Ni2Al in P-3m1 (+1% biaxial strain in the (11-20) plane) was studied in MEAM (force field) (remark: doubtful: this method may have relaxed the cell to another structure than the given one), where its strain energy equals 2.062 meV atom⁻¹ and its avg. in-plane stress (+ = tension) equals 2.697 GPa.

Within PET-OMAD-S (machine-learned potential), Pt2CuAl5 in Pm (+3% biaxial strain in the (010) plane, other dimensions held) (remark: doubtful: it relaxed to a cell whose proportions differ from the given one's by over 8%) is found to have a strain energy of 22.01 meV atom⁻¹ and an avg. in-plane stress (+ = tension) of 7.481 GPa.